Calculated properties

A small electron polaron in BaPd(PO4)2 [C2/m] was studied in r²SCAN, where its trapping energy E_trap equals 0.48 eV, its trap level below the conduction band edge equals 1.21 eV, its distortion energy E_dist equals 0.73 eV and its hopping barrier equals 0.16 eV.
A small electron polaron in perovskite YGaO3 was studied in r²SCAN (remark: no self-trapped carrier was found), where its trapping energy E_trap equals 0.00 eV.
Hole self-trapping in CsTmZnSe3 [Cmcm] was studied in r2SCAN+rVV10 (remark: no self-trapped carrier was found), where its trapping energy E_trap equals 0.00 eV.
Hole self-trapping in ordered CaSe0.2S0.8 [C2/m] was studied in r²SCAN (remark: no self-trapped carrier was found), where its trapping energy E_trap equals 0.00 eV.
Hole self-trapping in CuNbO3 [C2/m] was studied in r²SCAN, where its trapping energy E_trap equals 0.29 eV, its height of the level above the top of the valence band equals 0.61 eV and its distortion energy E_dist equals 0.32 eV.
Within r²SCAN, a small electron polaron in sillenite-type Bi12SiO20 (remark: no self-trapped carrier was found) is found to have a trapping energy E_trap of 0.00 eV.
Within r2SCAN+rVV10, a self-trapped electron in anorpiment (As2S3) [P-1] is found to have a trapping energy E_trap of 0.06 eV, a trap level below the conduction band edge of 0.90 eV and a distortion energy E_dist of 0.84 eV.
Hole self-trapping in layered monoclinic GeSe2 was studied in r2SCAN+rVV10 (remark: no self-trapped carrier was found), where its trapping energy E_trap equals 0.00 eV.
A self-trapped electron in BaTe2O6 [Cmcm] was studied in r²SCAN, where its trapping energy E_trap equals 0.53 eV, its trap level below the conduction band edge equals 1.75 eV, its distortion energy E_dist equals 1.22 eV and its hopping barrier equals 0.21 eV.
Within r2SCAN+rVV10, a self-trapped electron in alpha-MoO3 [Pnma] is found to have a trapping energy E_trap of 0.24 eV, a trap level below the conduction band edge of 0.73 eV and a distortion energy E_dist of 0.49 eV.
A small electron polaron in Zn4P6N12S [I-43m] was studied in r²SCAN, where its trapping energy E_trap equals 0.12 eV, its trap level below the conduction band edge equals 1.64 eV and its distortion energy E_dist equals 1.52 eV.
Within r²SCAN, a self-trapped electron in CaMg3(CO3)4 [R32] is found to have a trapping energy E_trap of 1.60 eV, a trap level below the conduction band edge of 4.19 eV, a distortion energy E_dist of 2.59 eV and a hopping barrier of 0.84 eV.
Within r2SCAN+rVV10, a self-trapped hole in Ag2Al2TeSe3 [C2] (remark: no self-trapped carrier was found) is found to have a trapping energy E_trap of 0.00 eV.
Hole self-trapping in BiSb3Se6 [P21/m] was studied in r2SCAN+rVV10 (remark: no self-trapped carrier was found), where its trapping energy E_trap equals 0.00 eV.
Within r2SCAN+rVV10, hole self-trapping in Ba2SrAs4 [Fdd2] (remark: no self-trapped carrier was found) is found to have a trapping energy E_trap of 0.00 eV.
Within r²SCAN, hole self-trapping in Mg2ZnSe2S [Cmc21] is found to have a trapping energy E_trap of 0.06 eV, a height of the level above the top of the valence band of 1.27 eV and a distortion energy E_dist of 1.21 eV.
Within r²SCAN, a small electron polaron in Ca2V2O7 [C2/m] is found to have a trapping energy E_trap of 0.57 eV, a trap level below the conduction band edge of 1.36 eV, a distortion energy E_dist of 0.79 eV and a hopping barrier of 0.24 eV.
Hole self-trapping in triclinic WO3 was studied in r²SCAN, where its trapping energy E_trap equals 0.35 eV, its height of the level above the top of the valence band equals 1.05 eV and its distortion energy E_dist equals 0.70 eV.